Calculated properties

| crystal | space group | system | theory | remark | lowest optical phonon at the zone centre (negative if imaginary) [cm⁻¹] |
|---|---|---|---|---|---|
| plutonium(III) oxysulfide | P-3m1 | - | DFT (PBEsol) | - | 80.51 |
| HfAu2 | I4/mmm | at 9 GPa | r2SCAN meta-GGA | - | 108.8 |
| Hf2NbMo3 | R-3m | - | PBEsol+D3(BJ) | - | 143.2 |
| rutile hafnium oxide | - | - | DFT (PBEsol) | doubtful | 96.33 |
| Nb2CrMo | P4/mmm | - | MACE-MPA-0 (machine-learned potential) | - | 165.9 |
| Ru3Ni3GeSi5 | P4mm | - | HSE06 hybrid DFT | - | 61.96 |
| Zr4FeIr3 | I4/mmm | - | SevenNet-0 (machine-learned potential) | - | 24.83 |
| MoTiSiC3 | P3m1 | - | PET-OMat-S (machine-learned potential) | - | 86.30 |
| ZnCdSbN3 | Cm | - | SevenNet-0+D3(BJ) (machine-learned potential) | - | 54.71 |
| AgCu3Bi3 | I4mm | - | DFT (PBEsol) | - | 10.58 |
| CsNa2NbSe4 | I-42m | - | PET-MAD-S 1.6+D3(BJ) (machine-learned potential) | - | 37.03 |
| TiGa12 | Im-3 | - | DFT (PBEsol) | - | 66.70 |